1. gaseous GeF4(NCMe), name: (acetonitrile)tetrafluorogermanium: ωB97X-D3(BJ) ∠(F–Ge–N)_max 180 °